Co₃La₂Rb₇ (R3̄m) by r2SCAN -> magnetic moment per atom 0.27 Bohr magnetons per atom
CsKSe (P6₃/mmc) by r2SCAN+rVV10 -> magnetic moment per atom 0.00 Bohr magnetons per atom